Computed values

crystal  space group  case  functional  remark  surface energy [J/m2]
langasite-type La₃Ga₅ZrO₁₄  -  (02-21)-oriented surface  r2SCAN  -  1.22
Mg-Rh-Cu compound Mg₂RhCu₃  R-3m  (02-21)-oriented surface  r2SCAN  -  1.49
thorium aluminum carbide ThAl₄C₄  I4/m  (130)-oriented surface  r2SCAN  -  1.53
B20 NiSi  P2₁3  (110)-oriented surface, non-spin-polarized  PBEsol  -  1.24
Hf-Ta-Al compound Hf₂Ta₂Al₃  P6/mmm  (10-10)-oriented surface  r2SCAN  -  2.24
Fe2Ni3  C2/m  (31-1) surface  r2SCAN  -  2.23
cadmium tin arsenide CdSn₂As₂  R-3m  (01-15)-oriented surface  r2SCAN+rVV10  -  0.57
olivine LiInGeO₄  -  (121)-oriented surface  r2SCAN  -  1.15
barium zinc oxide BaZn₂O₃  Immm  (011)-oriented surface  r2SCAN  -  0.81
ordered W₀.₅Mo₀.₅C  P-6m2  (11-20)-oriented surface  r2SCAN  -  3.80
Cd2ZnSe2S  Cmc21  (110) surface  r2SCAN+rVV10  -  0.49
Ag-Zn-Al compound AgZnAl₂  R-3m  (10-14)-oriented surface  r2SCAN  -  0.64
Re₄As₆Se₃  R3m  (11-23)-oriented surface  r2SCAN+rVV10  -  1.26
Ag2ZnSnTe4  I-4  (213) surface  r2SCAN+rVV10  may be polar  0.48
yttrium bismuth titanium oxide Y₆Bi₁₇TiO₃₆  P1  (210)-oriented surface  r2SCAN  -  0.42
rhombohedral LaAlO₃  -  (01-18)-oriented surface  r2SCAN  -  1.59
palladium cadmium silicide Pd₄CdSi₂  P4₂/mnm  (100)-oriented surface  r2SCAN  -  1.29
titanium niobium tin carbide TiNb₃Sn₂C₂  P3m1  (0001)-oriented surface  r2SCAN  -  1.78
potassium cadmium telluride K₆CdTe₄  P6₃mc  (11-20)-oriented surface  r2SCAN  -  0.24
hafnium oxide Hf₄O  Cmce  (221)-oriented surface  r2SCAN+rVV10  -  2.26
Ta7NbW4  Immm  (101) surface  r2SCAN+rVV10  -  3.40
silver mercury cadmium oxide AgHg₁₂Cd₁₁O₂₄  C2/m  (10-1)-oriented surface  r2SCAN  -  0.69
Tb2PtZn  Fm-3m  (111) surface  r2SCAN  -  1.20
bismuth indium telluride BiIn₂Te₃  Immm  (001)-oriented surface  RPBE  -  0.06
fcc Ir  Fm-3m  (331) surface  r2SCAN+rVV10  -  3.48
ordered Sn₀.₅Si₀.₅Se  Pmc2₁  (110)-oriented surface  r2SCAN+rVV10  -  0.40
CaInI3  Cmcm  (041) surface  r2SCAN+rVV10  perhaps lowered by a distortion  0.23
zinc indium sulfide Zn₅In₂S₈  I-4m2  (301)-oriented surface  r2SCAN  may be polar  0.62
gadolinium palladium antimonide Gd₅Pd₂Sb  I4/mcm  (105)-oriented surface  r2SCAN  -  0.95
calcium niobium oxide Ca₂NbO₄  Pbam  (011)-oriented surface  r2SCAN  -  0.96
zirconium germanide Zr₅Ge₃  P6₃/mcm  (0001)-oriented surface  r2SCAN  -  1.78
Sc-Ni-Au compound ScNi₄Au  F-43m  (331)-oriented surface  r2SCAN  -  2.14